compound & symmetry & theory & result \\
\hline
PdCsBr3 & Pm-3m & DFT-HSE06 & volumetric mass density 5.42 g/cm^3 \\
PtBiSe & P213 & DFT-PBEsol & volumetric mass density 11.99 g/cm^3; DOS at the Fermi level 0.46 per eV per atom \\
W5Ta4Na2H10 & I4/mmm & DFT-r2SCAN & volumetric mass density 12.03 g/cm^3; atomization energy per atom 4.76 eV/atom; DOS at the Fermi level 0.222 per eV per atom \\
CoMgSi & P4/nmm & DFT-r2SCAN & volumetric mass density 4.26 g/cm^3; energy relative to competing phases 1 meV/atom; atomization energy per atom 4.02 eV/atom; DOS at the Fermi level 0.39 per eV per atom \\
Fe2YBaO5 & Pmma & r2SCAN+U & volumetric mass density 5.91 g/cm^3; energy relative to competing phases 17 meV/atom \\
NaDyTi2O6 & Imm2 & DFT-r2SCAN & volumetric mass density 5.69 g/cm^3; energy relative to competing phases 26 meV/atom \\
Ga7Rh2Sm & I4/mmm & DFT-r2SCAN & volumetric mass density 7.76 g/cm^3; energy relative to competing phases 80 meV/atom; DOS at the Fermi level 0.49 per eV per atom \\
V2NaO4 & I41/amd & DFT-r2SCAN & volumetric mass density 4.06 g/cm^3; energy relative to competing phases 95 meV/atom; atomization energy per atom 5.58 eV/atom; DOS at the Fermi level 0.25 per eV per atom \\